Computed values

compound	symmetry	system	theory	remark	result
WO2Cl2* → WOCl2* + O* over Si-terminated tetragonal WSi2(112) in the presence of 4.8 CH3 per nm²	-	slab area 1.24 × 10⁻¹⁴ cm² per cell	optB88-vdW//rev-vdW-DF2	the same calculation in rev-vdW-DF2 missed its lab check on clean surfaces' barriers; the surface itself rearranges; the layer rearranges into a higher form than its reference, and a lower one may exist; the saddle has no imaginary mode on a rigid slab	activation barrier from the adsorbed reactant 0.12 eV
dissociation of adsorbed HCOOH into adsorbed HCOO and H on I-precovered Mo(110) (5.3 I atoms per nm²)	-	slab area 1.12 × 10⁻¹⁴ cm² per cell	optB88-vdW//rev-vdW-DF2	not checked against measurements	reaction energy (each species adsorbed separately) -1.18 eV
a shorted capacitor of polar (Pca21) HfO2 (001) between Ti-ended TiN(111) electrodes	-	8 cation planes thick, rock-salt TiN strained to fit the film, abrupt single-domain model, polarization counted from cubic fluorite, with 1/2 O added and 1/2 H added for each outermost cation at its top interface, polarized toward the top interface	RPBE on r2SCAN+rVV10 geometries	not checked against measurements; includes any change in the interface's reconstruction	energy change from the stoichiometric interface (relative to O2 and H2 at 0 K, uncorrected) -5.32 eV per OH added
monoclinic ZrO2	P21/c	Ge on Zr's site next to Ti on Zr's site, charge 0, atom: Ti with 6 O at 1.84 to 2.31 Å, part of the defect	PBEsol ΔSCF on r2SCAN geometries	such values missed their lab check, which had only other elements	core-level Ti 2p binding-energy shift (relative to Ti on Zr's site at charge 0) -0.12 eV
Zn on Si's site near the interface of amorphous SiO2 on amorphous InGaZnO4 (model 2)	-	0.9 Å into the amorphous SiO2 from interface 2, at a site bonded to 4 O	HSE06	one site in one model	net spin moment (charge state -1) 1 μB; length of the Zn atom's shortest bond, to O (charge state -1) 1.864 Å; intrinsic atomic orbital (IAO) charge of the Zn atom (charge state -1) 1.53 e; largest Hirshfeld spin of one atom, on O (charge state -1) 0.87 μB
perovskite cell of 8 BaTiO3 units with co-substitution of 2 Ba by Nd and 2 Ti by Al	-	one quasi-random cell, stress-free, space group Cm, pseudocubic axes a ≤ b ≤ c, single domain at 0 K and fixed strain	r2SCAN+rVV10 with PBEsol's Born charges and ε∞	this method missed its lab check; the cell is polar, so this may be a frozen ferroelectric's response	lowest principal static permittivity 53.2; middle principal static permittivity 76.9; highest principal static permittivity 240
formation of neutral [Pb(C2O4)(H2O)2] and H⁺ from the [Pb(C2HO4)(H2O)2]⁺ cation in water	-	ligand, in any protonation state: oxalate	r2SCAN-D4/SMD//B3LYP-D4 with no outer waters and a literature proton hydration energy	the same calculation in ωB97M-V/SMD missed its lab check; the method's mean absolute error on like measurements is 4.0 log units	pKa at 25 °C -0.9
ordered Mg0.125Zn0.875Se	F-43m	W-for-Zn substitution (W_{Zn}), ordered alloy, Wyckoff position 4b coordinated by 4 Se atoms at 2.47 Å on average, in the growth limit that minimizes the defect formation energy, with W and Zn chemical potentials of 0 and -0.79 eV referenced to the pure elements	r2SCAN with HSE06 band edges	not checked against measurements	formation energy with Fermi level at valence band top (charge +2) 0.75 eV; formation energy with Fermi level at valence band top (charge +1) 2.13 eV; formation energy with Fermi level at valence band top (charge 0) 4.14 eV; formation energy with Fermi level at valence band top (charge -1) 7.12 eV; formation energy with Fermi level in mid gap 3.25 eV